{"compound": "Si(110) surface with all other sites capped by H", "system": "band of the Si-H stretch of SiH bonded to three Si (3 modes per cell) at the reacting site after the step AsH3(g) → AsH2* + H* (at two bonded surface atoms (bare Si and bare Si)), lateral cell size 1.3 nm²", "method": "rev-vdW-DF2", "remark": "the product may have lower forms", "intensity-weighted mean harmonic frequency [1/cm]": 2082}